DFT results

Crystal, System, Theory, Remark, Shortest Cl–Cu_surf bond distance [angstrom], max. Cl-Cu bond length (adsorbate-substrate) [angstrom], Vertical distance above the highest heavy atom of the adsorbate-free surface [angstrom]
clean Cu(111), "Cl atom (bonded to 3 Cu of the surface; one of 2 alike) of reacted GeCl2 (split into Ge (on Cu) and 2 × Cl (on Cu)), coverage 1.14 × 10¹⁴ cm⁻²", r2SCAN+rVV10, other products may be lower, 2.36, 2.37, 1.9